Calculated properties

- CsNaLiF3 [I4mm]: HSE (remark: doubtful: it includes the strain energy of another functional's geometry) alloy formation enthalpy from the Immm parent compounds CsNa2F3 and CsLi2F3 11.47 meV per atom